OFR2 predicts that trigonal Fe₂SrO₆ in No. 162 (in the SrRu₂O₆ lattice) has a net spin moment of 0.67 μB per atom.